IrPd<sub>2</sub>Be<sub>3</sub> (P4/mmm), (0 0 1) slab by learned potential, on a structure that it relaxed and DFT didn't -> MLIP adsorption energy of H (MLIP-relaxed structure, no DFT relaxation) -0.24 eV, CO adsorption energy E<sub>ads</sub> by machine-learned force field (MLFF-optimised geometry, not re-optimised with DFT) -1.22 eV, MLIP-predicted ΔE_H* − ΔE_CO* on a structure relaxed with the MLIP only 0.98 eV
alpha-Cu<sub>2</sub>As<sub>2</sub>O<sub>7</sub>, (1 1 0) slab, slab: large by learned potential, on a structure that it relaxed and DFT didn't -> MLIP adsorption energy of H (MLIP-relaxed structure, no DFT relaxation) -0.68 eV
MnPt<sub>5</sub> (Cmmm), (1 3 1) slab, slab: large by learned potential, on a structure that it relaxed and DFT didn't -> MLIP adsorption energy of H (MLIP-relaxed structure, no DFT relaxation) -0.57 eV, CH<sub>3</sub> adsorption energy E<sub>ads</sub> by machine-learned force field (MLFF-optimised geometry, not re-optimised with DFT) 0.32 eV, MLIP-predicted ΔE_H* − ΔE_CH<sub>3</sub>* on a structure relaxed with the MLIP only -0.89 eV
BiCu<sub>2</sub>O<sub>4</sub> (I4<sub>1</sub>/a), (2 1 1) slab, slab: large by learned potential, on a structure that it relaxed and DFT didn't -> MLIP adsorption energy of H (MLIP-relaxed structure, no DFT relaxation) -2.18 eV, CH<sub>3</sub> adsorption energy E<sub>ads</sub> by machine-learned force field (MLFF-optimised geometry, not re-optimised with DFT) -0.95 eV, MLIP-predicted ΔE_H* − ΔE_CH<sub>3</sub>* on a structure relaxed with the MLIP only -1.24 eV
CaNi<sub>3</sub>Sb<sub>2</sub> (C2/m), (1 0 0) slab by learned potential, on a structure that it relaxed and DFT didn't -> MLIP adsorption energy of H (MLIP-relaxed structure, no DFT relaxation) -0.47 eV, CH<sub>3</sub> adsorption energy E<sub>ads</sub> by machine-learned force field (MLFF-optimised geometry, not re-optimised with DFT) 0.46 eV, MLIP-predicted ΔE_H* − ΔE_CH<sub>3</sub>* on a structure relaxed with the MLIP only -0.94 eV
Ti<sub>3</sub>WC<sub>4</sub> (R-3m), (01-18) slab, slab: large by learned potential, on a structure that it relaxed and DFT didn't -> MLIP adsorption energy of H (MLIP-relaxed structure, no DFT relaxation) -0.23 eV, MLIP adsorption energy of N (MLIP-relaxed structure, no DFT relaxation) 0.23 eV, hydrogen adsorption energy minus nitrogen adsorption energy from a machine-learning force field (MLFF), on an MLFF-optimised structure not optimised by DFT -0.46 eV
Ba<sub>2</sub>RuO<sub>3</sub> (Immm), (0 0 1) slab, slab: large by learned potential, on a structure that it relaxed and DFT didn't -> MLIP adsorption energy of H (MLIP-relaxed structure, no DFT relaxation) -0.04 eV, CH<sub>3</sub> adsorption energy E<sub>ads</sub> by machine-learned force field (MLFF-optimised geometry, not re-optimised with DFT) 1.22 eV, MLIP-predicted ΔE_H* − ΔE_CH<sub>3</sub>* on a structure relaxed with the MLIP only -1.26 eV
Cu6AlO8 (Immm), (011) surface, slab: large by learned potential, on a structure that it relaxed and DFT didn't -> MLIP adsorption energy of H (MLIP-relaxed structure, no DFT relaxation) -2.20 eV, CH<sub>3</sub> adsorption energy E<sub>ads</sub> by machine-learned force field (MLFF-optimised geometry, not re-optimised with DFT) -0.94 eV, MLIP-predicted ΔE_H* − ΔE_CH<sub>3</sub>* on a structure relaxed with the MLIP only -1.27 eV
Zr<sub>2</sub>IrZn (P2<sub>1</sub>/m), (1 1 1) slab, slab: large by learned potential, on a structure that it relaxed and DFT didn't -> MLIP adsorption energy of H (MLIP-relaxed structure, no DFT relaxation) -0.74 eV
spinel Ni<sub>2</sub>CoO<sub>4</sub> (Fd-3m), (1 0 0) slab, slab: large by learned potential, on a structure that it relaxed and DFT didn't -> MLIP adsorption energy of H (MLIP-relaxed structure, no DFT relaxation) -1.52 eV, MLIP adsorption energy of S (MLIP-relaxed structure, no DFT relaxation) -0.14 eV, hydrogen adsorption energy minus sulfur adsorption energy from a machine-learning force field (MLFF), on an MLFF-optimised structure not optimised by DFT -1.38 eV
Mn<sub>3</sub>CoRu<sub>2</sub>As<sub>3</sub> (Amm2), (1 0 2) slab, slab: large by learned potential, on a structure that it relaxed and DFT didn't -> MLIP adsorption energy of H (MLIP-relaxed structure, no DFT relaxation) -0.65 eV, CO adsorption energy E<sub>ads</sub> by machine-learned force field (MLFF-optimised geometry, not re-optimised with DFT) -1.74 eV, MLIP-predicted ΔE_H* − ΔE_CO* on a structure relaxed with the MLIP only 1.09 eV
Mn<sub>5</sub>B<sub>6</sub> (Cmmm), (1 3 1) slab, slab: large by learned potential, on a structure that it relaxed and DFT didn't -> MLIP adsorption energy of H (MLIP-relaxed structure, no DFT relaxation) -0.54 eV, MLIP adsorption energy of Cl (MLIP-relaxed structure, no DFT relaxation) -0.99 eV, hydrogen adsorption energy minus chlorine adsorption energy from a machine-learning force field (MLFF), on an MLFF-optimised structure not optimised by DFT 0.44 eV
Ti<sub>3</sub>Cu<sub>4</sub> (I4/mmm), (1 1 0) slab, slab: large by learned potential, on a structure that it relaxed and DFT didn't -> MLIP adsorption energy of H (MLIP-relaxed structure, no DFT relaxation) -0.74 eV
MnPdGe (P-62m), (11-21) slab by learned potential, on a structure that it relaxed and DFT didn't -> MLIP adsorption energy of H (MLIP-relaxed structure, no DFT relaxation) -0.16 eV
β-Cu<sub>2</sub>V<sub>2</sub>O<sub>7</sub>, (1 1 -1) slab, slab: large by learned potential, on a structure that it relaxed and DFT didn't -> MLIP adsorption energy of H (MLIP-relaxed structure, no DFT relaxation) -1.03 eV
Nb<sub>25</sub>S<sub>48</sub> (Cm), (1 0 0) slab by learned potential, on a structure that it relaxed and DFT didn't -> MLIP adsorption energy of H (MLIP-relaxed structure, no DFT relaxation) -0.27 eV